PBEsol ΔSCF on r2SCAN+rVV10 geometries gives a C atom (in C4H13N2Si; bonded to 3 H and N; one of 4 alike) of the adsorbed product of the step O-H* + SiH(NMe2)3 → O-SiH(NMe2)2* + HNMe2 on hydroxylated monoclinic ZrO2(-111) surface (4.5 bridging OH/nm²) (coverage 0.75 per nm²) (remark: its lab check passed, but had no case like this; the product may have lower forms) a C 1s BE (vs. E_vac of the adsorbate-free surface, one-point calibration to experiment) of 290.76 eV.
r2SCAN ΔSCF on r2SCAN+rVV10 geometries predicts that a Br atom (bonded to Ti, and to 3 Mo of the surface; one of 2 alike) of intact adsorbed TiBr4 on adsorbate-free Mo (110) facet (coverage 0.89 per nm²) (remark: not checked against measurements; partly dissociated, with a bond stretched by over 18%; at best metastable, as a reacted form is lower) has a BE(Br 3d5/2) + Φ(adsorbate-free surface) − BE(Br 3d5/2, Br bonded to Ti in TiBr4 gas) of -1.50 eV, a Br 3d5/2 BE shift, initial-state part (adsorbate-free surface WF added, reference: Br bonded to Ti in gas-phase TiBr4) of 0.95 eV and an electronic relaxation part of the work-function-corrected bromine 3d5/2 XPS shift vs. Br attached to Ti in TiBr4 vapour (Φ of the adsorbate-free surface added) of -2.45 eV.